First-principles data

| crystal | space group | functional | remark | c-axis lattice parameter [angstrom] |
|---|---|---|---|---|
| tetragonal Li₂BaAsP | I4mm | r²SCAN | doubtful | 10.37 |